DFT results

When C2H18CdN2O12S2 (space group P-1) is calculated with rVV10, the effective mass of electrons is 0.81 m_e. We ran MACE-MPA-0 (machine-learned potential) on In2 Sn7 (space group P-31m) and found that its E_f is 0.03 eV atom⁻¹.